Calculated properties

When KB5C (Pm) is calculated with r2SCAN, the volume is 10.0 A^3/atom. When orthorhombic Ca₂TiO₄ (Pbca) is calculated with DD-r2SCANH, the bandgap difference (lowest direct − fundamental, DD-r2SCANH) is 0.03 eV. When SrSn(CO3)2 (R3m) is calculated with r2SCAN, the net magnetic moment μ is 0.00 μB/atom. We ran r2SCAN+rVV10 on RaB2S4 (C2/c) and found that its formation enthalpy is -1.10 eV/atom. When Al2O3 (sapphire, R-3c) is measured, the thermal conductivity is 0.4 W/(cm K) (300 K). We ran Boltzmann equation in r2SCAN on Al2O3 (Pbcn) (temperature: 300) and found that its r2SCAN direction-averaged lattice thermal conductivity κL at 300 K is 20.88 W m⁻¹ K⁻¹, its lattice thermal conductivity along the least conductive direction at 300 K (BTE, r2SCAN) is 19.51 W m⁻¹ K⁻¹, its r2SCAN Boltzmann-transport lattice thermal conductivity anisotropy (highest/lowest direction) at 300 K is 1.20 and its relative coherence contribution to the lattice thermal conductivity at 300 K (BTE, r2SCAN) is 4 %. We ran r2SCAN on CaPt4Ge12 (Im-3) and found that its energy above the convex hull of competing phases is 45 meV/atom and its DOS(EF) is 0.47 per eV per atom. We ran r2SCAN on rhombohedral Cs₂RbAg₃Sb₂ (R3̄m) and found that its computed band-gap energy is 1.62 eV. We ran r2SCAN on tetragonal ThP₂ (I4mm) and found that its volume is 22.5 A^3/atom.